First-principles data

CsNa3Se6 in Cm, monoclinic by PET-MAD-S 1.6 (machine-learned potential) => incompressibility 19 GPa
TaMoS3Te in P3m1, trigonal by r²SCAN+D3(BJ)-ATM => mean atomic volume 21 Å³ per atom
MgScYO4 in Aem2, orthorhombic, at 12 gigapascals by HSE06 => calculated Eg (direct) 5.368 eV
ZrVW in Imma, -1.2% biaxial strain in the (010) plane by PET-OMAD-S (machine-learned potential) => energy relative to the unstrained structure 3.003 meV/atom, average of the two in-plane principal stresses (tension taken as positive) -2.574 GPa
moncheite (platinum ditelluride) by LDA => N(E) within ~0.2 eV of EF 0.412 states/eV per atom, Fermi velocity averaged over the Fermi surface 5.879 10⁵ m/s
GaB2AsSb2 in Imm2, orthorhombic by TPSS => harmonic mean of the directional hole effective masses 0.163 m0
MnGa4 in Im-3m, cubic by SCAN => magnetic moment per atom 0.0 μB/atom
trigonal trimagnesium diarsenide, under biaxial strain of -1% in the (10-10) plane by PET-MAD-S 1.6+D3(BJ) (machine-learned potential) => energy relative to the unstrained structure 1.421 meV/atom, average of the two in-plane principal stresses (tension taken as positive) -1.077 GPa
layered perovskite SRO214 in I4/mmm, tetragonal, under biaxial strain of -0.8% in the (001) plane by PBE => magnetic moment per atom 0.0 μB/atom
MnNiAl2 in P4/mmm, tetragonal by PBEsol => heat of formation -0.5 eV atom⁻¹
PtNi3Al4 in R3, rhombohedral by PET-OMat-S (machine-learned potential) => elastic constant C44 86.59 GPa
GeHfO3 in Pm-3m, cubic, constrained to the GeTiO3 lattice by HSE06 => calculated Eg (direct) 2.858 eV